Calculated properties

Compound & System & Method & Remark & Spin population summed over all In atoms [electrons] & Spin population summed over all Mg atoms [electrons] & Spin population summed over all O atoms [electrons] & Spin population summed over all Ti atoms [electrons] \\
\hline
bixbyite indium sesquioxide & Mg$_{In}$–Ti$_{In}$ complex, defect charge +1, S = 1/2, In positions (6 × O, d$_{avg}$ = 2.18 Å) and (6 × O, d$_{avg}$ = 2.19 Å), ~C1 point symmetry & DD-PBE0 on HSE06 geometries & a lower, rearranged state exists & -0.01 & 0.00 & 1.06 & -0.05 \\